Simulation summary

Formula & Space group & System & Theory & Remark & Energy of formation [eV/atom] & lab value \\
\hline
Co-Cu compound Co$_{4}$Cu$_{3}$ & P3m1 & - & optB86b-vdW & doubtful: it includes the strain energy of another functional's geometry & 0.08 & - \\
YSc2In3N6 & C2/m & - & PBEsol & - & -0.91 & - \\
VW$_{2}$SiGe$_{5}$ & Cm & - & PBEsol & - & -0.16 & - \\
Zn$_{3}$CdS$_{2}$Se$_{2}$ & Pm & - & PBE & - & -0.68 & - \\
WO3 & P4/nmm & - & PBEsol & - & -2.22 & WO3 (monoclinic, P21/c): formation enthalpy -842.7 kJ/mol, or -2.184 eV/atom (298 K) \\
Rb$_{2}$Sn$_{2}$O$_{3}$ (rubidium tin oxide) & R$\bar{3}$m & - & LDA & - & -1.65 & - \\
PbSnO$_{2}$ (lead tin oxide) & Pmma & 2D sheet, 1 layer & MACE-MPA-0 (machine-learned potential) & doubtful: it includes the strain energy of another functional's geometry & -1.33 & - \\
Y$_{2}$ScInN$_{4}$ (yttrium scandium indium nitride) & R3m & - & PET-MAD-S 1.6 (machine-learned potential) & - & -1.52 & - \\